Compound, Symmetry, Case, Functional, Remark, Result
the gas-phase dissociative electron attachment e⁻ + InMeF → InMe⁻ + F, -, -, r²SCAN-D4//ωB97X-D3(BJ), not checked against measurements, 0 K thermochemical threshold energy 3.57 eV
a-In–Ga–Zn–O with cation ratio In:Ga:Zn = 5:1:6, -, "Zn atom (bonded to 3 O; to 4 O without the defect; 1.84 Å from the defect) at an O vacancy (charge 0; the missing O was bonded to 3 In and 1 Zn; nearest metals In at 1.5 Å, Zn at 1.8 Å, In at 2.3 Å, In at 2.9 Å and Zn at 3.3 Å)", LAK on r²SCAN geometries, such values missed their lab check; a learned potential made the glass, zinc-67 quadrupolar coupling C_Q -19.8 MHz
N_O defect in a-In-Ga-Zn-O with a cation ratio of In:Ga:Zn = 1:3:2, -, "site: O, original bonds: O–Ga 1.84 Å, O–Ga 1.85 Å, O–Zn 1.99 Å", HISS, "a learned potential made the glass; not checked against measurements, and a related check on crystals missed; one site in one model", "energy of the oxygen vacancy filling reaction with half a molecule of N2 (defect charge 0 unfilled and -1 filled, Fermi level at the conduction band minimum, negative if favoured) -0.50 eV; energy of the oxygen vacancy filling reaction with half a molecule of N2 (defect charge +2 unfilled and -1 filled, Fermi level at the conduction band minimum, negative if favoured) -2.35 eV"
alpha-Al2O3, R-3c, Pt at the Al position (Pt(Al)), DFT (r2SCAN), -, "Q_Bader(Pt), q = +2 1.79 e; Q_Bader(Pt), q = +1 1.60 e; Q_Bader(Pt), q = 0 1.26 e; Q_Bader(Pt), q = -1 0.90 e; Q_Bader(Pt), q = -3 -0.28 e"
CH3O(a) → HCHO(a) + H(a) on the Al-terminated (100) face of RuAl, -, -, RPBE//rev-vdW-DF2, a structure isn't fully relaxed, transition-state energy relative to the adsorbed reactant 1.39 eV
the aqueous cleavage of the Si-O bond of SiF3-OSi(OH)F2 (a cluster model of SiO2) by OH⁻, -, "3 further explicit waters, etchant at 1 mol/L, associative path", ωB97M-V/SMD//B3LYP-D4, this method missed its lab check, "free energy of the pre-reaction complex with respect to the isolated reactants at 25 °C -47.2 kJ mol⁻¹; free energy of intermediate 1 (adduct) at 25 °C with respect to the separated reactants -57.2 kJ mol⁻¹; Gibbs free energy of TS2 (3 H transfers) relative to the separated reactants at 25 °C -53.8 kJ mol⁻¹; ΔG(IM2) relative to isolated reactants (adduct, T = 25 °C) -103.2 kJ mol⁻¹; relative Gibbs energy of the third transition state (Si-O bond formation, 25 °C, separated reactants = 0) -73.5 kJ mol⁻¹; relative Gibbs energy of intermediate 3 (adduct, 25 °C, separated reactants = 0) -79.3 kJ mol⁻¹"
wz-BeO with a cation-site Mg concentration of 8.33%, -, "cell and ions relaxed to zero stress, single Be44Mg4O48 SQS cell", r²SCAN+rVV10, not checked against measurements, "longitudinal bulk acoustic wave velocity along the c axis, open circuit 11.83 km/s"
initially clean amorphous HfO2 after adsorption of 0.8 HF/nm², -, A = 1.20 nm² per surface cell, r²SCAN+rVV10, one patch of a glass that a learned potential made, "valence band edge of the top half of the slab, referenced to the vacuum level -7.00 eV; conduction band minimum of the slab's upper half relative to vacuum -2.62 eV"
α-quartz SiO2, P3221, "Pb on Si's site, net spin 0 μB at charge 0 and 1 μB at charge -1", HISS, -, configuration coordinate displacement ΔQ for the 0/-1 transition 5.85 amu^½ Å; largest shift in atomic position between the relaxed 0 and -1 charge states 0.59 Å
Al(CH3)3_ad on the NiAl(110) facet terminated by both Al and Ni and already bearing CH2CHCH2 at a surface density of 3.2 nm⁻², -, lateral cell area: 0.94 nm², rev-vdW-DF2, -, adsorbate net charge from Bader charge analysis -0.17 e; adsorption-induced work function change 0.52 eV; maximum harmonic vibrational wavenumber of the adsorbate 3018 1/cm
Al-doped zinc-blende Ga0.75Sc0.25N (25% of cations replaced), -, "cell and ions relaxed to zero stress, single Ga24Sc12Al12N48 SQS cell", DFT (r2SCAN), not checked against measurements, ΔE vs. wurtzite (B4) 58.6 meV per formula unit
a-In–Ga–Zn–O with cation ratio In:Ga:Zn = 1:3:6, -, "H atom (of a hydroxyl; nearest O at 0.976 and 2.44 Å; its O has Ga at 2.06 Å (which has 5 O), Zn at 2.07 Å (4 O), In at 2.36 Å (5 O); H at 1.70 Å) at an O vacancy holding two H (charge +2; as one H on metal and a hydroxyl; the missing O was bonded to 1 In, 1 Ga and 1 Zn; nearest metals Ga at 2.1 Å, Zn at 2.5 Å, In at 2.7 Å, Zn at 3.3 Å and Ga at 3.5 Å)", LAK on r²SCAN geometries, "such values missed their lab check, which had only other elements; a learned potential made the glass", ²H QCC (C_Q) 0.266 MHz; EFG asymmetry parameter η 0.05
gaseous SeO2(OH)2⁻, -, "doublet, anion of: dihydroxodioxoselenium", ωB97X-D3(BJ), -, minimum Se–O distance between central atom and ligand 1.626 Å; longest centre–ligand distance r_max(Se–O) 1.946 Å; narrowest O–Se–O angle 97 °; largest O–Se–O bond angle 147 °
Si dangling bond back-bonded to three C atoms near the SiO2/4H-SiC(11-20) interface, -, "0.8 Å into the 4H-SiC from interface 2, total charge 0, reaction: Si-H → bare Si + H in a nearby bond", RPBE, "one path at one site in one model; the bonds that change differ from those named; an end point may not be fully relaxed; a higher saddle may be missing; more than one step, with one saddle converged; the same calculation in HSE06 missed its lab check", forward barrier height 3.93 eV
Si at the Σ5 (310)[001] symmetric tilt grain boundary in fcc Rh, -, one solute atom per 0.91 nm², DFT (PBEsol), only its sign in r2SCAN was checked against measurements, "Rice-Wang embrittlement energy per solute atom, signed negative for embrittlers and positive for cohesion enhancers, solute not redistributed after cleavage 0.30 eV"
clean TiN(100) surface, -, "reaction MeSH → SMe* + H* (by S-H scission, on the surface's metal atoms; MeSH = methanethiol), slab cell with a surface area of 1.16 nm²", r²SCAN+rVV10, not checked against measurements, reaction energy from the separated reactants to the adsorbed products -1.21 eV
otherwise H-saturated Si(110), -, "reaction SiH3CH3(g) → SiH2CH3* + H* (dissociative adsorption) at two bonded surface atoms (bare Si and bare Si), lateral cell area of 1.25 nm²", HSE06-D3(BJ)//r²SCAN+rVV10 with a CCSD(T) cluster correction, not checked against measurements, E_ads before reaction (negative = bound) -0.47 eV; reaction energy from separated reactants to product -2.41 eV
zinc-blende GeSi, -, "Ta at the Si position (Ta(Si)), ordered model, q = +1, Ta relaxed off-site, interstitial–vacancy-like geometry, without phonon–carrier scattering, n_def = 1×10²⁰ cm⁻³", HSE06 (partly with r²SCAN force constants) + T-matrix and Boltzmann transport, "the same calculation in r2SCAN missed its lab check on dopants that give free carriers; from a small supercell, whose images affect the defect strongly; the real, disordered material conducts heat much less well", average phonon-defect scattering rate at 0.5 THz due to force-constant changes only 0.032 ns⁻¹; average phonon-defect scattering rate at 1 THz due to force-constant changes only 0.56 ns⁻¹; average phonon-defect scattering rate at 1.5 THz due to force-constant changes only 3.6 ns⁻¹; average phonon-defect scattering rate at 2 THz due to force-constant changes only 31 ns⁻¹; average phonon-defect scattering rate at 3 THz due to force-constant changes only 120 ns⁻¹; average phonon-defect scattering rate at 4 THz due to force-constant changes only 170 ns⁻¹
TaN, Fm-3m, "under (110)[1-10] shear, all other stress components relaxed", RPBE, "the same calculation in r2SCAN missed its lab check; in r2SCAN the structure is unstable, or nearly so, even before it's strained; earlier instabilities weren't tested", ideal shear strength (ISS) taken as the first peak in true stress 18.7 GPa
amorphous InGaZnO4 (a-InGaZnO4), -, "In atom (neighbours O at 2.00, 2.05, 2.09 and 2.21 Å; nearest metal Zn at 2.96 Å; 2.36 Å from the defect) at an O vacancy (charge +2; the missing O was bonded to 3 In and 1 Zn; nearest metals In at 2.2 Å, Zn at 2.3 Å, In at 2.4 Å, In at 2.6 Å and Ga at 3.1 Å)", LAK ΔSCF on r²SCAN geometries, "not checked against measurements; a learned potential made the glass; without the cell's charged background, about 0.2 eV higher per unit of positive charge", In 3d XPS binding energy shift vs. the mean over In atoms in the defect-free film 0.65 eV
near-surface diffusion of O deeper into Al/Ir-terminated IrAl(110), -, "oxygen at 2.0 atoms per nm², moving from its lowest energy minimum at depths up to 2.15 Å to its lowest at depths of 2.15 to 4.3 Å", rev-vdW-DF2, "not checked against measurements; a whole plane shifted sideways, so it may depend on the slab's size", zero-point-exclusive overall barrier height 0.81 eV; ΔE_ZPE (transition state minus initial state) -0.02 eV; pre-exponential factor at 300 °C 7.9e+12 s⁻¹
the gas-phase ion-pair formation e⁻ + WF5(OEt) → WF5⁻ + OEt⁺ (rearranged) + e⁻, -, -, B2GP-PLYP-D3(BJ)//ωB97X-D3(BJ), not checked against measurements, 0 K thermochemical threshold energy 8.12 eV
monoclinic ZrO2, P21/c, "Si at the Zr position (Si(Zr)), charge +1, spin 1/2, about C1 symmetry, nucleus: Zr with 7 O at 2.04 to 2.30 Å, 3.51 Å from the atom with the most spin", DD-PBE0 on HSE06 geometries, the isotropic part is numerically unsure by about 3 MHz; the isotropic part lacks core polarization, isotropic hyperfine parameter a for zirconium-91 2.97 MHz
elementary step NH2* + O* → NH* + OH* on Ir(211), -, -, optB88-vdW//rev-vdW-DF2, "the same calculation in rev-vdW-DF2 missed its lab check; the barrier may be too low, as DFT didn't follow the whole path; a much lower path may exist", activation energy relative to the separately adsorbed reactants 1.85 eV
the (1 1 -2 10)[1-100] symmetric tilt grain boundary in hcp Ru, -, -, RPBE, not checked against measurements, work of separation 3.67 J/m2
otherwise H-covered 4H-SiC(000-1) with bilayer steps, -, "reaction C3H8(g) → CH(CH3)2* + H* (dissociative adsorption) at two neighbouring atoms of a step's edge (bare Si and bare Si), 2.62 nm² cell", r²SCAN+rVV10, -, "d(C-Si) of the new bond, product 1.95 Å; d(H-Si) of the new bond, product 1.50 Å"
pristine TiO2-terminated (001) facet of SrTiO3 in its tetragonal phase, -, "etch step NF3(g) → F (on 1 Ti) + NF2 (on 1 Ti), where the NF2 is held only through its F, with no bond from its N to the surface (NF3 breaking its N-F bond), A = 1.21 nm² per surface cell", r²SCAN+rVV10, not checked against measurements, "activation energy E_a, referenced to the adsorbed state 0.38 eV; transition-state energy relative to the separated reactants -0.09 eV; effective barrier, defined as the largest rise from any state to a later state 0.38 eV"
amorphous ternary oxide containing indium and zinc in a mole ratio of 1 to 1, -, "Zn atom (neighbours O at 1.92, 1.98, 1.98 and 2.02 Å; nearest metal Zn at 3.06 Å; 4.19 Å from the defect) at interstitial H (charge 0; as H on metal; nearest metals Zn at 1.7 Å, In at 2.1 Å, In at 2.4 Å, In at 3.0 Å and In at 3.3 Å)", DFT (r2SCAN), a learned potential made the glass; the structure isn't a minimum in HSE06; the isotropic part lacks core polarization; this form is never the stable one in HSE06, ⁶⁷Zn isotropic hyperfine parameter A_iso -10.2 MHz; ⁶⁷Zn hyperfine coupling A_xx (smallest-magnitude principal value) -7.8 MHz; principal value of A(⁶⁷Zn) with the second-largest magnitude -9.7 MHz; largest-magnitude principal component of the zinc-67 hyperfine interaction -13.3 MHz
amorphous In-Ga-Zn oxide (In:Ga:Zn = 4:2:3), -, "In atom (bonded to 4 O; to 5 O without the defect; 2.89 Å from the defect) at an O vacancy (charge 0; the missing O was bonded to 1 In, 1 Ga and 2 Zn; nearest metals Ga at 1.7 Å, Zn at 1.9 Å, Zn at 2.0 Å, In at 2.9 Å and Ga at 3.2 Å)", DFT (r2SCAN), "such values missed their lab check, which had only other elements; a learned potential made the glass", QCC C_Q for In-115 382 MHz; EFG asymmetry parameter η 0.29
wurtzite CdSe, -, Ni interstitial (Ni(i)), r²SCAN+rVV10 with HSE06 band edges, a lower state may be missing; a further charge may be stable; a charge may not be stable, highest stable charge state 2 e
reaction P(OH)3(g) + e⁻ → P(OH)2(g) + OH⁺(g) + 2e⁻, -, -, PBE0-D3(BJ)//ωB97X-D3(BJ), not checked against measurements, 0 K thermochemical threshold energy 17.28 eV
"freestanding Hf0.5Zr0.5O2 membrane with (010) faces and 2 cation layers, derived from the monoclinic P21/c polymorph", -, "bare, with alternating planes of hafnium and zirconium", HSE06 on r²SCAN+rVV10 geometries, not checked against measurements; it may have no barrier to the lower form; only metastable; the k-mesh can miss a band edge, electron affinity χ referenced to the bulk CBM on the side with the higher vacuum level 3.10 eV; E_ea relative to the bulk conduction-band edge (face with the lower vacuum energy) 2.87 eV